Calculations on BaTi2O5 (C2) with r2SCAN+rVV10 yield a r2SCAN+rVV10 work of adhesion W_ad with Ag(001) of 0.56 J m-2, an interfacial energy γ with the silver (001) surface calculated using r2SCAN+rVV10 of 1.92 J m-2 and a wetting ratio with the silver (001) surface calculated using r2SCAN with the rVV10 van der Waals correction of 0.22.